Calculated properties

HSE06+D3(BJ) predicts that monoclinic Al2HfN2 (C2/m, monoclinic) (remark: doubtful: differences from other cells or methods may come from unequal k-meshes, smearings or other settings) has a highest zone-centre vibration of the computed cell of 653.8 cm⁻¹.